Computed values

formula; symmetry; functional; result
FeF2; C2/m, No. 12; r2SCAN+U; "m_e* at 33° from the ab-plane normal 0.64 m_e; m_e* perpendicular to that axis 0.50 m_e"
C8H8ClN3O5Ru; P-1; r2SCAN+rVV10; effective mass of electrons along the crystallographic a axis 2.4 m_e
CuI2O6; P2_1/m, No. 11; r2SCAN+rVV10; "m_e* at 13° from the ab-plane normal 1.7 m_e; electron effective mass along the b axis 4.6 m_e; electron effective mass at 13° from the a axis 10 m_e"
HfCrAgS4; P2/m, No. 10; r2SCAN meta-GGA; "electron effective mass along the b axis 0.27 m_e; effective mass m_n* for electrons 7° away from [101] 1.3 m_e; effective mass m_n* for electrons 10° away from [10−1] 8.4 m_e"
LiAcSbH; P3m1; r2SCAN meta-GGA; "in-plane electron effective mass m*_ab 0.29 m_e; electron effective mass along c 0.55 m_e"
C24H16HgMn2N4S6Sb2; P-1, No. 2; r2SCAN+rVV10; "effective mass m_n* for electrons 14° away from [101] 3.6 m_e; effective mass m_n* for electrons 10° away from [110] 4.9 m_e; effective mass m_n* for electrons 22° away from [1−1−1] 27 m_e"
VCaF6; P-1, No. 2; r2SCAN+U; "effective mass m_n* for electrons 16° away from [01−1] 12 m_e; m_e* at 17° from the (100) plane normal 19 m_e; effective mass m_n* for electrons 10° away from [011] 27 m_e"
Cd2OS; Cm, No. 8; r2SCAN meta-GGA; "electron effective mass along the b axis 0.12 m_e; m_e* at 21° from the ab-plane normal 0.12 m_e; electron effective mass at 21° from the a axis 0.13 m_e"